DFT results

Crystal, Space group, System, Functional, Result
HfTi₃N₄, "Cmmm, orthorhombic", -, r2SCAN, B0 285 GPa
Li2CrO4, R-3, "(01-12) surface, no spin", r2SCAN+U, surface formation energy 0.45 J/m^2